First-principles data

| crystal | symmetry | theory | cell volume per atom [Å³/atom] |
|---|---|---|---|
| CsHF2 (cesium hydrogen difluoride) | I4/mcm | PBE+D3 | 19.4 |
| vacancy-ordered double perovskite cesium hexabromoplatinate | - | r2SCAN+D3(BJ)-ATM | 33.8 |